First-principles data

## C4NTi5 (space group R-3m, #166)
TM results
DOS within ~0.4 eV of EF: 0.219 states/eV per atom

## AgCa2Si3 (space group Fmmm, #69), As_Si center (site 2 of 2), substitution level 1/12
HISS results
DOS within ~0.4 eV of EF: 0.180 states/eV per atom

## Al5AsInN5 (space group P3m1, #156), neutral V_Al center (site 4 of 5), periodic cell with 36 atoms
hybrid DFT (HSE06) results
DOS within ~0.4 eV of EF: 0.054 states/eV per atom

## D022 HfGa3 (space group I4/mmm), In substituting for Ga (site 2 of 2), 1 in 27
DFT (r2SCAN) results
DOS within ~0.4 eV of EF: 0.254 states/eV per atom

## HfZr2Ti3N6 (space group P2/m), C substituting for N (next to 4 Ti and 2 Zr), 1 in 12
DFT (PBEsol) results
DOS within ~0.4 eV of EF: 0.389 states/eV per atom

## α-titanium (space group P63/mmc, #194), Cr_Ti center, substitution level 1/36
DFT (r2SCAN) results
DOS within ~0.4 eV of EF: 1.145 states/eV per atom
spin polarization around the Fermi energy: 3.46 %
net spin magnetisation per cell: 2.918 Bohr magnetons
largest single-site spin moment (m_max): 3.379 Bohr magnetons

## Mo4Nb4W3 (space group C2/m, #12)
hybrid DFT (HSE06) results
DOS within ~0.4 eV of EF: 0.435 states/eV per atom

## ordered Sn0.4Ge0.6 (space group C2/m, #12), neutral V_Ge center (site 1 of 3), periodic cell with 30 atoms
DFT (PBEsol) results
DOS within ~0.4 eV of EF: 0.256 states/eV per atom

## Al3Ba2 (space group P-1, #2), neutral V_Al center (site 2 of 2), periodic cell with 30 atoms
r2SCAN+SOC results
DOS within ~0.4 eV of EF: 0.564 states/eV per atom

## InNZr2 (space group P21/m, #11)
DFT-LDA results
DOS within ~0.4 eV of EF: 0.529 states/eV per atom

## Al3CoCu (space group R3m, #160), neutral V_Al center (next to 9 Al and 3 Cu), periodic cell with 35 atoms
hybrid DFT (HSE06) results
DOS within ~0.4 eV of EF: 0.309 states/eV per atom
spin polarization around the Fermi energy: -6.68 %
net spin magnetisation per cell: 13 Bohr magnetons
largest single-site spin moment (m_max): 1.900 Bohr magnetons

## Ti5RhPd4 (space group P4/mmm), Hf substituting for Ti (site 3 of 3), 1 in 20
r2SCAN+SOC results
DOS within ~0.4 eV of EF: 1.143 states/eV per atom